Relaxed structures from a DFT study of these cases:
- an O vacancy with 2 N in place of 2 O beside it near the interface of orthorhombic Hf0.5Zr0.5O2(100) on amorphous Al2O3
- an O vacancy near the interface of orthorhombic Hf0.5Zr0.5O2(100) on amorphous Al2O3

They can include metastable forms and reference structures, such as a clean host or a free molecule. Learned potentials proposed many of the starting structures, and made any amorphous part.

A periodic cell (Al54Hf25N2O178Zr25), relaxed in HSE06:
284
Lattice="11.3069 0 0 0.0483 11.343 0 0 0 24.4208" pbc="T T T"
O 6.211 1.605 0.102
O 7.114 3.973 0.074
O 3.628 8.182 0.121
O 7.552 8.67 0.096
O 4.483 10.789 0.092
O 1.397 3.394 0.185
O 4.706 4.501 0.225
O 8.636 6.106 0.176
O 10.081 10.077 0.395
O 8.955 2.19 0.473
O 11.142 6.458 0.518
O 1.801 10.995 0.523
Zr 6.409 11.121 0.939
Zr 1.916 1.635 1.141
Zr 4.152 6.39 1.052
Zr 8.871 4.261 1.154
Zr 11.103 8.313 1.223
Hf 1.085 5.071 1.422
Hf 9.866 0.628 1.547
Hf 5.543 3.056 1.464
Hf 7.555 7.221 1.499
Hf 3.245 9.744 1.455
O 3.781 1.845 1.807
O 8.152 10.97 1.954
O 10.65 4.064 2.079
O 1.532 8.631 2.075
O 5.922 6.207 2.238
O 9.448 7.941 2.415
O 0.409 1.164 2.489
O 2.799 5.665 2.525
O 5.081 10.237 2.459
O 7.304 3.436 2.567
O 6.054 1.239 2.706
O 3.848 8.027 2.739
O 1.622 3.424 2.798
O 8.363 5.688 2.799
O 10.542 10.322 2.88
O 0.379 6.44 3.091
O 7.093 8.571 3.084
O 2.642 10.984 3.102
O 9.391 1.804 3.195
O 4.88 3.975 3.211
Zr 4.34 0.664 3.715
Zr 8.78 9.678 3.694
Zr 11.142 2.915 3.777
Zr 2.106 7.456 3.784
Zr 6.584 5.155 3.861
Hf 7.559 1.872 4.07
Hf 3.073 4.112 4.112
Hf 9.884 6.397 4.069
Hf 5.324 8.679 4.077
Hf 0.799 10.923 4.095
O 3.194 2.056 4.629
O 7.736 11.15 4.62
O 10.017 4.371 4.666
O 5.46 6.65 4.71
O 0.961 8.893 4.653
O 0.151 1.31 5.117
O 2.417 5.858 5.121
O 9.22 8.131 5.073
O 4.691 10.421 5.099
O 6.939 3.564 5.179
O 5.813 1.329 5.371
O 1.317 3.578 5.412
O 8.097 5.859 5.381
O 3.56 8.155 5.389
O 10.394 10.398 5.454
O 8.856 2.07 5.811
O 4.356 4.344 5.834
O 11.141 6.613 5.801
O 6.639 8.9 5.778
O 2.101 11.131 5.819
Zr 1.944 1.815 6.403
Zr 8.747 4.113 6.402
Zr 4.225 6.403 6.404
Zr 11.005 8.662 6.4
Zr 6.509 10.931 6.374
Hf 9.977 0.647 6.723
Hf 5.486 2.907 6.731
Hf 0.975 5.183 6.715
Hf 7.761 7.46 6.696
Hf 3.252 9.738 6.735
O 3.773 1.772 7.295
O 10.577 4.056 7.309
O 6.066 6.327 7.273
O 1.524 8.649 7.316
O 8.306 10.872 7.299
O 0.444 1.159 7.721
O 7.247 3.458 7.743
O 2.735 5.709 7.702
O 9.518 7.981 7.726
O 5.038 10.255 7.759
O 6.129 1.203 8.035
O 8.439 5.707 7.983
O 3.9 8 8.019
O 1.609 3.438 8.05
O 10.618 10.246 8.061
O 7.162 8.58 8.43
O 9.395 1.843 8.458
O 4.902 4.044 8.489
O 0.402 6.34 8.451
O 2.674 10.856 8.495
Zr 4.383 0.618 9.035
Zr 11.102 2.909 9.027
Zr 6.621 5.205 9.001
Zr 2.119 7.443 9.018
Zr 8.811 9.759 9.084
Hf 9.898 6.415 9.315
Hf 0.815 10.797 9.322
Hf 7.594 1.916 9.388
Hf 3.101 4.051 9.355
Hf 5.386 8.635 9.4
O 3.208 2.022 9.929
O 5.436 6.601 9.907
O 7.745 11.254 9.941
O 10.107 4.415 10.012
O 0.923 8.818 9.956
O 2.502 5.79 10.228
O 0.167 1.22 10.285
O 7.045 3.658 10.321
O 9.303 8.135 10.338
O 4.75 10.379 10.424
O 8.099 5.926 10.529
O 5.733 1.41 10.735
O 1.308 3.529 10.7
O 3.535 8.114 10.676
O 10.335 10.438 10.692
O 6.844 8.986 10.992
O 8.897 2.123 11.126
O 11.073 6.642 11.206
O 2.09 10.969 11.193
O 4.375 4.291 11.286
Zr 1.869 1.608 11.484
Zr 4.075 6.332 11.633
Zr 8.599 4.212 11.659
Zr 10.942 8.724 11.716
Zr 6.512 10.95 11.706
Hf 0.742 5.063 11.896
Hf 7.868 7.441 11.868
Hf 10.005 0.734 12.072
Hf 3.379 9.62 12.114
Hf 5.298 2.742 12.292
O 5.93 7.012 12.454
O 10.406 4.159 12.686
O 2.288 5.979 12.697
O 8.438 10.902 12.655
O 3.377 1.944 12.757
O 0.401 1.679 12.894
O 1.379 8.601 12.854
O 7.096 3.413 12.971
O 5.148 10.009 13.004
O 8.206 5.747 13.098
N 9.344 8.215 13.154
O 6.161 0.985 13.255
O 10.924 10.411 13.325
O 3.73 7.701 13.411
O 9.453 1.977 13.867
Al 10.966 2.995 13.95
O 1.341 3.9 13.869
O 2.867 10.405 13.94
Al 9.24 9.902 13.996
Al 2.028 7.169 14.06
Al 5.385 7.506 14.052
Al 2.813 2.858 14.172
O 4.372 3.685 14.172
Al 7.922 2.668 14.328
Al 1.194 9.89 14.278
O 0.25 6.402 14.495
Al 10.057 7.396 14.712
Al 6.497 0.25 14.84
Al 7.657 5.626 14.769
O 5.863 5.886 14.793
Al 4.305 9.946 15.009
O 7.998 10.539 15.187
Al 4.4 5.017 15.271
O 2.74 5.763 15.33
O 1.648 8.401 15.346
N 5.592 8.639 15.343
O 8.147 4.068 15.407
Al 0.953 4.982 15.413
O 7.095 1.736 15.501
O 10.2 9.04 15.486
O 2.239 2.153 15.57
O 10.825 3.856 15.598
O 8.812 6.62 15.71
O 0.835 10.961 15.711
O 5.066 0.028 15.796
O 3.331 9.909 16.541
Al 1.671 0.917 16.553
Al 9.399 3.93 16.682
Al 11.127 9.929 16.695
Al 8.321 10.252 16.919
O 4.415 4.826 17.015
Al 6.205 8.178 16.963
Al 2.307 8.62 16.983
Al 7.375 1.944 17.191
O 1.178 5.218 17.244
O 9.124 2.286 17.326
O 6.668 6.442 17.432
O 7.938 8.617 17.387
O 9.892 10.861 17.495
Al 4.409 11.002 17.48
Al 2.919 5.625 17.562
O 7.369 0.234 17.721
Al 8.574 6.869 17.676
O 0.496 1.37 17.812
O 6.506 3.229 17.823
O 3.134 7.339 17.813
O 2.832 0.635 17.856
Al 5.961 4.847 17.913
O 0.835 9.151 17.895
O 9.05 5.071 17.979
O 5.398 9.408 17.951
Al 10.136 1.153 18.274
O 10.358 7.156 18.267
Al 0.213 5.84 18.604
O 5.122 0.342 18.966
Al 1.688 1.069 19.197
Al 0.09 8.308 19.34
Al 6.928 0.08 19.433
O 3.13 5.322 19.361
O 1.236 6.956 19.518
Al 5.035 9.171 19.617
O 5.89 4.905 19.679
O 8.011 6.779 19.73
O 10.222 2.097 19.814
O 1.708 2.821 19.791
O 10.869 4.717 19.793
Al 3.082 7.221 19.799
O 5.018 7.444 19.903
O 3.261 9.171 19.869
O 8.814 0.162 20.005
Al 9.066 5.125 19.969
O 0.568 11.176 20.021
O 9.874 8.882 20.166
O 6.842 1.614 20.344
O 8.143 3.689 20.323
Al 3.081 3.857 20.291
Al 6.338 6.426 20.348
Al 4.493 1.062 20.43
O 4.481 2.819 20.364
Al 0.107 3.189 20.43
O 6.418 10.026 20.364
O 2.817 0.513 20.505
Al 6.304 3.361 20.505
Al 8.619 1.961 20.644
Al 10.278 10.577 20.673
Al 2.091 10.22 20.755
O 0.863 8.919 20.993
Al 8.927 7.686 21.151
O 9.341 5.985 21.581
O 3.061 7.162 21.83
O 5.025 0.303 21.972
O 2.532 4.288 21.971
O 7.762 8.707 22.033
O 0.225 2.767 22.144
O 6.446 6.245 22.089
Al 6.332 10.301 22.112
O 6.268 3.513 22.309
O 8.752 2.054 22.41
Al 0.283 8.111 22.426
O 2.803 10.093 22.431
O 10.3 10.555 22.425
O 0.482 6.353 22.461
O 5.318 8.893 22.568
Al 2.139 5.9 22.66
Al 3.616 8.553 22.81
Al 1.796 2.98 22.938
O 9.879 7.979 22.919
Al 3.654 0.147 23.094
Al 6.612 7.776 23.109
Al 10.072 6 23.303
O 2.73 1.595 23.401
Al 7.332 2.497 23.431
Al 10.191 2.475 23.423
Al 6.07 4.981 23.415
Al 8.853 9.575 23.412
O 7.431 10.863 23.405
O 10.041 4.225 23.793
O 0.817 8.941 23.848
Al 0.241 10.678 23.832
O 11.129 1.099 24.244
O 5.931 6.689 24.338
O 2.429 5.833 24.389

A periodic cell (Al54Hf25N2O178Zr25, charge -1, net moment 1 μB), relaxed in HSE06:
284
Lattice="11.3069 0 0 0.0483 11.343 0 0 0 24.4208" pbc="T T T"
O 6.204 1.604 0.099
O 7.108 3.97 0.071
O 3.623 8.177 0.119
O 7.553 8.658 0.094
O 4.476 10.787 0.095
O 1.386 3.391 0.175
O 4.7 4.496 0.223
O 8.631 6.099 0.173
O 10.078 10.069 0.398
O 8.953 2.186 0.479
O 11.135 6.451 0.516
O 1.796 10.993 0.524
Zr 6.401 11.123 0.946
Zr 1.907 1.636 1.14
Zr 4.146 6.387 1.054
Zr 8.865 4.254 1.156
Zr 11.098 8.303 1.228
Hf 1.078 5.065 1.423
Hf 5.536 3.053 1.465
Hf 7.551 7.213 1.5
Hf 3.239 9.739 1.456
Hf 9.86 0.62 1.552
O 3.773 1.84 1.8
O 8.145 10.964 1.952
O 10.645 4.055 2.076
O 1.528 8.623 2.072
O 5.919 6.191 2.232
O 9.442 7.932 2.414
O 0.405 1.155 2.49
O 2.793 5.657 2.524
O 5.076 10.23 2.458
O 7.298 3.427 2.568
O 6.045 1.232 2.703
O 3.845 8.017 2.731
O 1.617 3.416 2.791
O 8.357 5.679 2.795
O 10.532 10.315 2.882
O 0.373 6.433 3.084
O 7.087 8.561 3.081
O 2.637 10.971 3.104
O 9.385 1.795 3.197
O 4.872 3.966 3.21
Zr 4.333 0.655 3.722
Zr 8.774 9.667 3.702
Zr 11.137 2.905 3.782
Zr 2.102 7.448 3.786
Zr 6.578 5.146 3.865
Hf 7.551 1.862 4.077
Hf 3.065 4.102 4.116
Hf 9.878 6.385 4.072
Hf 5.317 8.669 4.079
Hf 0.792 10.913 4.102
O 3.182 2.045 4.622
O 0.948 8.88 4.646
O 7.726 11.139 4.615
O 10.008 4.357 4.661
O 5.446 6.638 4.699
O 0.14 1.301 5.119
O 2.406 5.848 5.12
O 9.21 8.12 5.072
O 4.683 10.411 5.097
O 6.929 3.555 5.181
O 5.805 1.317 5.367
O 1.31 3.567 5.407
O 8.093 5.847 5.372
O 3.551 8.145 5.374
O 10.387 10.385 5.455
O 8.842 2.054 5.813
O 4.345 4.327 5.83
O 11.129 6.597 5.794
O 6.629 8.886 5.772
O 2.089 11.119 5.816
Zr 1.933 1.805 6.41
Zr 8.737 4.103 6.411
Zr 4.215 6.391 6.408
Zr 10.995 8.647 6.407
Zr 6.501 10.92 6.382
Hf 9.966 0.633 6.732
Hf 5.477 2.895 6.741
Hf 0.958 5.168 6.725
Hf 7.749 7.444 6.701
Hf 3.243 9.722 6.736
O 6.065 6.296 7.247
O 3.766 1.747 7.284
O 10.568 4.024 7.298
O 1.516 8.628 7.298
O 8.299 10.851 7.292
O 0.438 1.143 7.723
O 2.726 5.692 7.7
O 9.506 7.972 7.729
O 7.246 3.44 7.751
O 5.032 10.238 7.755
O 6.124 1.182 8.029
O 1.596 3.42 8.047
O 8.431 5.696 7.976
O 3.884 7.989 7.99
O 10.612 10.232 8.063
O 0.372 6.331 8.433
O 7.15 8.557 8.422
O 9.385 1.816 8.462
O 4.891 4.009 8.479
O 2.667 10.832 8.49
Zr 4.379 0.591 9.039
Zr 11.095 2.888 9.038
Zr 6.614 5.192 9.014
Zr 2.106 7.423 9.012
Zr 8.812 9.73 9.093
Hf 9.871 6.415 9.336
Hf 0.812 10.783 9.334
Hf 7.583 1.892 9.402
Hf 3.095 4.024 9.366
Hf 5.375 8.602 9.401
O 5.358 6.56 9.819
O 3.186 1.982 9.914
O 0.918 8.803 9.931
O 7.733 11.22 9.939
O 10.084 4.402 9.99
O 2.422 5.754 10.225
O 0.161 1.205 10.294
O 7.009 3.631 10.335
O 9.294 8.134 10.357
O 4.738 10.357 10.426
O 8.059 5.92 10.531
O 3.512 8.095 10.643
O 5.729 1.379 10.722
O 1.296 3.492 10.697
O 10.335 10.431 10.698
O 6.801 8.931 10.987
O 8.892 2.104 11.119
O 4.316 4.236 11.233
O 11.08 6.628 11.183
O 2.08 10.945 11.202
Zr 1.872 1.581 11.499
Zr 8.598 4.216 11.647
Zr 4.052 6.302 11.617
Zr 10.945 8.711 11.723
Zr 6.507 10.905 11.709
Hf 0.767 5.064 11.869
Hf 7.845 7.448 11.982
Hf 10.006 0.726 12.081
Hf 3.392 9.573 12.127
Hf 5.307 2.741 12.261
O 5.864 6.78 12.333
O 10.432 4.149 12.651
O 2.286 5.974 12.719
O 8.438 10.879 12.654
O 3.385 1.957 12.755
O 0.401 1.673 12.902
O 1.397 8.61 12.857
O 7.095 3.395 12.957
O 5.18 9.936 12.999
O 8.277 5.706 13.096
O 6.125 0.958 13.238
N 9.455 8.195 13.163
O 3.775 7.718 13.344
O 10.925 10.427 13.342
O 9.449 1.999 13.868
Al 10.97 3.009 13.937
O 1.351 3.898 13.887
Al 5.553 7.604 13.928
O 2.882 10.417 13.943
Al 9.231 9.874 13.997
O 4.38 3.748 14.137
Al 2.077 7.186 14.063
Al 2.843 2.886 14.171
Al 7.922 2.701 14.334
Al 1.2 9.91 14.271
O 0.284 6.423 14.523
Al 10.102 7.407 14.738
Al 6.483 0.251 14.826
Al 7.678 5.693 14.753
O 5.914 5.927 14.772
Al 4.251 9.927 15.069
Al 4.444 5.097 15.231
O 7.979 10.532 15.187
O 2.756 5.793 15.345
O 1.682 8.427 15.343
O 8.123 4.104 15.405
Al 0.963 4.995 15.407
N 5.395 8.551 15.405
O 7.087 1.74 15.486
O 10.193 9.057 15.519
O 2.304 2.135 15.559
O 10.82 3.88 15.588
O 8.869 6.612 15.739
O 0.84 10.979 15.714
O 5.073 0.006 15.811
Al 1.725 0.912 16.549
O 3.27 9.987 16.598
Al 9.386 3.975 16.656
Al 11.13 9.957 16.703
Al 8.317 10.257 16.917
O 4.441 4.851 16.983
Al 6.164 8.171 16.962
Al 2.307 8.635 16.992
Al 7.377 1.949 17.177
O 1.187 5.219 17.242
O 9.128 2.314 17.281
O 6.677 6.448 17.444
O 7.915 8.624 17.376
Al 2.936 5.638 17.52
O 9.889 10.89 17.503
Al 4.42 11.027 17.503
O 7.385 0.25 17.737
Al 8.57 6.877 17.668
O 0.529 1.379 17.794
O 6.506 3.22 17.837
O 3.122 7.351 17.825
O 2.869 0.7 17.884
Al 5.973 4.847 17.897
O 0.823 9.152 17.9
O 9.03 5.073 17.989
O 5.389 9.424 17.964
Al 10.163 1.203 18.201
O 10.358 7.144 18.283
Al 0.225 5.834 18.606
O 5.136 0.353 18.983
Al 1.699 1.076 19.204
O 3.131 5.318 19.336
Al 0.086 8.303 19.344
Al 6.933 0.078 19.451
O 1.233 6.951 19.532
Al 5.026 9.171 19.624
O 5.896 4.908 19.669
O 8.007 6.788 19.738
O 10.203 2.07 19.784
O 1.695 2.82 19.8
O 10.865 4.702 19.783
Al 3.077 7.214 19.789
O 5.01 7.443 19.902
O 3.254 9.17 19.878
Al 9.061 5.124 19.959
O 0.573 11.182 20.029
O 8.766 0.134 20.09
O 9.873 8.884 20.168
O 8.149 3.682 20.327
Al 3.07 3.862 20.281
Al 6.335 6.429 20.342
Al 4.5 1.072 20.442
O 6.825 1.62 20.357
O 4.473 2.829 20.368
Al 0.085 3.169 20.42
O 6.403 10.022 20.374
O 2.823 0.514 20.519
Al 6.303 3.366 20.496
Al 8.606 1.943 20.649
Al 10.271 10.581 20.677
Al 2.086 10.222 20.761
O 0.861 8.918 20.997
Al 8.924 7.684 21.148
O 9.344 5.983 21.575
O 3.061 7.155 21.832
O 5.026 0.307 21.985
O 2.518 4.287 21.965
O 7.761 8.706 22.035
O 0.207 2.752 22.135
O 6.441 6.245 22.085
Al 6.331 10.3 22.119
O 6.261 3.519 22.304
O 8.743 2.053 22.415
Al 0.278 8.11 22.429
O 2.799 10.088 22.436
O 10.309 10.548 22.431
O 0.478 6.353 22.462
O 5.315 8.891 22.574
Al 2.134 5.897 22.661
Al 3.614 8.547 22.809
Al 1.782 2.974 22.927
O 9.875 7.974 22.921
Al 3.648 0.145 23.096
Al 6.61 7.773 23.109
Al 10.067 5.995 23.301
O 2.719 1.593 23.396
Al 7.318 2.498 23.425
Al 10.181 2.469 23.429
Al 6.064 4.982 23.414
Al 8.851 9.569 23.416
O 7.429 10.858 23.414
O 10.036 4.22 23.791
Al 0.24 10.672 23.838
O 0.814 8.934 23.854
O 11.123 1.094 24.247
O 5.924 6.686 24.335
O 2.424 5.829 24.389

A periodic cell (Al54Hf25N2O178Zr25, charge -2), relaxed in HSE06:
284
Lattice="11.3069 0 0 0.0483 11.343 0 0 0 24.4208" pbc="T T T"
O 6.206 1.612 0.093
O 7.112 3.975 0.063
O 3.628 8.183 0.12
O 7.558 8.66 0.095
O 4.477 10.798 0.095
O 1.385 3.397 0.166
O 4.703 4.502 0.22
O 8.633 6.103 0.172
O 10.083 10.072 0.402
O 8.961 2.192 0.483
O 11.136 6.454 0.514
O 1.796 10.999 0.527
Zr 6.403 11.132 0.947
Zr 1.907 1.645 1.137
Zr 4.148 6.394 1.056
Zr 8.867 4.257 1.156
Zr 11.102 8.304 1.232
Hf 1.08 5.069 1.422
Hf 5.537 3.059 1.464
Hf 7.554 7.217 1.502
Hf 3.243 9.745 1.457
Hf 9.863 0.625 1.555
O 3.773 1.848 1.793
O 8.147 10.97 1.948
O 10.648 4.058 2.072
O 1.534 8.626 2.07
O 5.922 6.192 2.23
O 9.443 7.936 2.413
O 0.409 1.16 2.49
O 2.795 5.661 2.523
O 5.08 10.235 2.456
O 7.3 3.431 2.565
O 6.045 1.238 2.699
O 3.849 8.02 2.727
O 1.619 3.421 2.786
O 8.358 5.682 2.792
O 10.534 10.32 2.882
O 0.373 6.439 3.078
O 7.089 8.563 3.082
O 2.641 10.973 3.104
O 9.386 1.797 3.198
O 4.872 3.97 3.207
Zr 4.336 0.659 3.727
Zr 8.779 9.671 3.709
Zr 11.14 2.909 3.785
Zr 2.106 7.451 3.789
Zr 6.579 5.15 3.869
Hf 7.552 1.865 4.081
Hf 3.066 4.106 4.121
Hf 9.879 6.387 4.075
Hf 5.32 8.672 4.082
Hf 0.795 10.916 4.106
O 3.179 2.046 4.615
O 0.946 8.881 4.639
O 7.722 11.14 4.609
O 10.004 4.358 4.655
O 5.445 6.64 4.696
O 0.138 1.304 5.117
O 2.405 5.852 5.119
O 9.209 8.121 5.068
O 4.683 10.414 5.095
O 6.928 3.559 5.182
O 5.806 1.32 5.365
O 1.311 3.569 5.403
O 8.094 5.85 5.369
O 3.552 8.148 5.365
O 10.385 10.386 5.45
O 8.838 2.054 5.812
O 4.343 4.326 5.827
O 11.127 6.596 5.787
O 6.626 8.887 5.773
O 2.087 11.119 5.814
Zr 1.932 1.808 6.416
Zr 8.732 4.106 6.418
Zr 4.214 6.395 6.416
Zr 10.993 8.647 6.41
Zr 6.499 10.924 6.39
Hf 9.964 0.634 6.736
Hf 0.952 5.169 6.736
Hf 7.742 7.443 6.71
Hf 3.243 9.721 6.741
Hf 5.475 2.898 6.752
O 6.065 6.287 7.242
O 3.766 1.742 7.275
O 10.564 4.012 7.287
O 1.517 8.62 7.284
O 8.3 10.851 7.283
O 0.439 1.141 7.721
O 2.724 5.691 7.701
O 9.502 7.974 7.722
O 7.249 3.437 7.756
O 5.031 10.239 7.755
O 6.123 1.178 8.026
O 1.589 3.42 8.044
O 8.429 5.698 7.971
O 3.884 7.987 7.972
O 10.619 10.231 8.052
O 0.357 6.33 8.423
O 7.15 8.555 8.429
O 9.381 1.8 8.465
O 4.886 3.999 8.477
O 2.666 10.823 8.485
Zr 4.379 0.584 9.048
Zr 11.093 2.882 9.045
Zr 6.618 5.188 9.032
Zr 2.105 7.419 9.014
Zr 8.828 9.726 9.092
Hf 0.814 10.783 9.343
Hf 7.578 1.873 9.418
Hf 3.092 4.017 9.381
Hf 9.856 6.42 9.352
Hf 5.374 8.593 9.416
O 5.34 6.553 9.794
O 3.164 1.962 9.896
O 0.91 8.799 9.913
O 7.711 11.188 9.941
O 10.072 4.391 9.972
O 2.387 5.747 10.228
O 0.155 1.207 10.294
O 6.988 3.613 10.344
O 9.293 8.145 10.346
O 4.73 10.354 10.437
O 8.048 5.907 10.53
O 3.506 8.099 10.612
O 5.72 1.366 10.717
O 1.294 3.481 10.7
O 10.33 10.436 10.689
O 6.728 8.878 11.036
O 8.882 2.085 11.117
O 4.277 4.206 11.207
O 11.085 6.618 11.166
O 2.059 10.936 11.191
Zr 1.869 1.571 11.509
Zr 8.61 4.215 11.644
Zr 4.065 6.304 11.617
Zr 10.928 8.702 11.717
Zr 6.49 10.886 11.73
Hf 0.793 5.075 11.864
Hf 9.997 0.714 12.096
Hf 7.801 7.424 12.095
Hf 3.39 9.562 12.135
Hf 5.319 2.761 12.245
O 5.852 6.554 12.336
O 10.472 4.128 12.624
O 8.429 10.85 12.648
O 3.401 1.944 12.735
O 2.31 5.947 12.748
O 1.387 8.596 12.848
O 0.395 1.653 12.91
O 7.096 3.42 12.949
O 8.363 5.668 13.104
O 5.132 10.043 13.06
O 6.175 0.994 13.228
N 9.494 8.165 13.159
O 3.806 7.753 13.269
O 10.9 10.414 13.337
O 9.435 2.017 13.865
Al 10.974 3.006 13.937
O 1.372 3.858 13.932
O 2.837 10.427 13.928
Al 5.703 7.59 13.959
Al 9.196 9.832 13.994
O 4.379 3.731 14.138
Al 2.116 7.196 14.053
Al 2.862 2.837 14.18
Al 7.909 2.733 14.336
Al 1.17 9.901 14.256
O 0.304 6.419 14.513
Al 7.686 5.754 14.739
Al 10.119 7.389 14.74
Al 6.491 0.276 14.812
O 5.927 5.878 14.83
Al 4.233 9.934 15.032
Al 4.446 5.084 15.234
O 7.972 10.548 15.19
O 1.697 8.427 15.332
O 8.111 4.133 15.403
Al 0.971 4.999 15.401
O 2.764 5.796 15.365
O 7.078 1.764 15.495
O 2.379 2.002 15.535
N 5.19 8.449 15.45
O 10.171 9.04 15.526
O 10.819 3.895 15.584
O 0.799 10.958 15.7
O 8.924 6.581 15.777
O 5.152 11.318 15.807
Al 1.799 0.796 16.548
Al 9.378 4.019 16.637
O 3.2 10.104 16.576
Al 11.11 9.944 16.703
Al 6.105 8.161 16.946
Al 8.301 10.265 16.917
O 4.431 4.836 16.994
Al 2.334 8.668 16.967
Al 7.391 1.967 17.18
O 1.184 5.23 17.243
O 9.143 2.339 17.257
O 7.875 8.632 17.355
Al 2.936 5.663 17.496
O 6.667 6.459 17.465
O 9.88 10.892 17.51
Al 4.438 11.044 17.5
Al 8.559 6.888 17.662
O 7.396 0.269 17.752
O 0.569 1.331 17.773
O 3.113 7.377 17.832
O 2.919 0.741 17.931
O 6.515 3.221 17.872
Al 5.97 4.85 17.892
O 0.829 9.155 17.893
O 9.018 5.081 18.005
O 5.351 9.436 17.955
Al 10.195 1.224 18.145
O 10.352 7.154 18.295
Al 0.224 5.843 18.607
O 5.153 0.348 18.997
Al 1.713 1.086 19.207
O 3.128 5.335 19.329
Al 0.091 8.312 19.342
Al 6.944 0.084 19.466
O 1.228 6.957 19.541
Al 5.019 9.189 19.622
O 5.896 4.92 19.67
O 8.004 6.806 19.744
O 10.203 2.058 19.753
O 1.691 2.829 19.794
O 10.865 4.703 19.781
Al 3.073 7.225 19.781
O 5.005 7.459 19.902
O 3.251 9.184 19.889
Al 9.06 5.133 19.951
O 0.582 11.191 20.045
O 8.749 0.127 20.143
O 9.879 8.895 20.171
O 8.159 3.685 20.332
Al 3.069 3.875 20.267
Al 6.332 6.444 20.334
Al 4.503 1.082 20.44
O 6.827 1.63 20.364
O 4.471 2.838 20.36
Al 0.076 3.165 20.407
O 6.409 10.014 20.372
O 2.825 0.53 20.545
Al 6.309 3.375 20.48
Al 8.61 1.942 20.646
Al 10.274 10.591 20.683
Al 2.084 10.234 20.771
O 0.864 8.924 21.003
Al 8.926 7.693 21.144
O 9.348 5.991 21.572
O 3.064 7.16 21.837
O 5.036 0.31 21.983
O 2.517 4.291 21.959
O 7.767 8.715 22.039
O 0.202 2.75 22.125
O 6.441 6.256 22.082
Al 6.342 10.302 22.116
O 6.258 3.53 22.294
O 8.744 2.061 22.415
Al 0.281 8.115 22.431
O 2.802 10.093 22.444
O 10.318 10.55 22.438
O 0.481 6.357 22.464
O 5.321 8.899 22.579
Al 2.138 5.901 22.659
Al 3.619 8.552 22.809
Al 1.779 2.975 22.917
O 9.878 7.978 22.924
Al 3.653 0.153 23.09
Al 6.615 7.779 23.11
Al 10.069 6 23.299
O 2.72 1.598 23.394
Al 7.311 2.508 23.411
Al 10.181 2.473 23.43
Al 6.065 4.99 23.409
Al 8.857 9.574 23.419
O 7.433 10.861 23.417
O 10.038 4.225 23.787
Al 0.245 10.675 23.844
O 0.818 8.935 23.858
O 11.126 1.099 24.247
O 5.926 6.691 24.334
O 2.427 5.833 24.388
